{"compound": "In4Ga2Se5S", "space_group": "P3m1", "system": "at 2 GPa", "method": "r2SCAN+D3(BJ)", "electron effective mass [m_e]": 0.13}
{"compound": "C5H5Cl3Hf", "space_group": "P21/m", "system": "at 1.5 GPa", "method": "HSE06+D3", "electron effective mass [m_e]": 2.18}
{"compound": "RbHg2InTe4", "space_group": "I222", "method": "HSE06", "electron effective mass [m_e]": 0.26}
{"compound": "Al3GaBP5", "space_group": "Cm", "system": "+2% strain along [001], no Poisson relaxation", "method": "PBEsol", "electron effective mass [m_e]": 0.33}
{"compound": "Cs3SO4F", "space_group": "P-43m", "method": "r2SCAN+rVV10", "electron effective mass [m_e]": 0.46}
{"compound": "CsO2Cl", "space_group": "Cmcm", "method": "optB88-vdW", "electron effective mass [m_e]": 0.86}
{"compound": "C8H2F4Se4", "space_group": "C2/m", "system": "at 4.5 GPa", "method": "HSE06+D3", "electron effective mass [m_e]": 1.62}
{"compound": "SrPbO3", "space_group": "R-3c", "method": "r2SCAN", "electron effective mass [m_e]": 0.47}
{"compound": "SnC2N2Se2", "space_group": "P-1", "system": "using the SnC2N2S2 cell parameters", "method": "LAK", "remark": "doubtful", "electron effective mass [m_e]": 1.20}
{"compound": "Ba3ZnN2O", "space_group": "P4/mmm", "method": "PBEsol", "electron effective mass [m_e]": 0.53}
{"compound": "LaFCl2", "space_group": "R3m", "system": "at 2 GPa", "method": "r2SCAN+D3(BJ)", "remark": "doubtful", "electron effective mass [m_e]": 2.60}
{"compound": "Cs3TaS4", "space_group": "I-42m", "method": "rSCAN", "electron effective mass [m_e]": 0.91}
{"compound": "KAgC2N2", "space_group": "R-3m", "method": "TASK", "electron effective mass [m_e]": 1.11}
{"compound": "SrCaO2", "space_group": "R-3m", "system": "biaxially strained by +2% in the (0001) plane, cell otherwise fixed", "method": "HSE06", "electron effective mass [m_e]": 0.54}
{"compound": "Hf3ZrO8", "space_group": "Cmmm", "method": "HSE06", "remark": "doubtful", "electron effective mass [m_e]": 0.94}
{"compound": "LaSeH", "space_group": "P-6m2", "method": "WC", "electron effective mass [m_e]": 0.32}
{"compound": "Cs3VTe4", "space_group": "I-43m", "method": "r2SCAN", "electron effective mass [m_e]": 1.16}
{"compound": "C5H13Cl3N2Zn", "space_group": "P21", "system": "at 4 GPa", "method": "rVV10", "electron effective mass [m_e]": 1.33}
{"compound": "C13H17Br2N5O2Pt", "space_group": "P-1", "method": "rVV10", "remark": "doubtful", "electron effective mass [m_e]": 3.75}
{"compound": "Li2CaMgI6", "space_group": "R3", "method": "HSE06", "remark": "doubtful", "electron effective mass [m_e]": 0.37}
{"compound": "beta-tridymite SiO2", "space_group": "P63/mmc", "method": "rSCAN", "electron effective mass [m_e]": 0.59, "experiment": "SiO2 (amorphous): electron mass 0.5 m_e (film, tunnelling effective mass, thermally grown thin oxide, Fowler-Nordheim tunnelling)"}
{"compound": "CdAuF5", "space_group": "P-1", "system": "(001)-plane biaxial strain: -0.75%", "method": "r2SCAN", "remark": "doubtful", "electron effective mass [m_e]": 4.57}
{"compound": "LiLu2NbO6", "space_group": "P21/c", "system": "(010)-plane biaxial strain: -0.8%", "method": "HISS+SOC", "electron effective mass [m_e]": 1.25}
{"compound": "NaSbO2", "space_group": "C2/c", "method": "PBEsol", "electron effective mass [m_e]": 0.40}
{"compound": "Mg2CdZnS4", "space_group": "P3m1", "system": "(0001)-plane biaxial strain: +2.4%", "method": "PBEsol", "electron effective mass [m_e]": 0.20}
{"compound": "Na2PdCl6", "space_group": "R-3", "method": "HSE06+D3(BJ)", "electron effective mass [m_e]": 1.42}
{"compound": "Ba3Ga2O6", "space_group": "I4/mmm", "system": "at 10 GPa", "method": "SCAN", "electron effective mass [m_e]": 0.43}
{"compound": "BaGe3O4", "space_group": "P-62c", "system": "+1.6% biaxial strain in the (10-10) plane", "method": "PBEsol", "electron effective mass [m_e]": 0.49}
{"compound": "SbGaCl6", "space_group": "R-3", "method": "PBEsol", "electron effective mass [m_e]": 0.96}
{"compound": "Cs2Hg2S3", "space_group": "C2/m", "method": "r2SCAN", "electron effective mass [m_e]": 0.28}
{"compound": "Na2TlPO4", "space_group": "I-42m", "method": "optPBE-vdW", "electron effective mass [m_e]": 0.68}
{"compound": "Ga2BN3", "space_group": "Imm2", "system": "at 10 GPa", "method": "r2SCAN", "electron effective mass [m_e]": 0.31}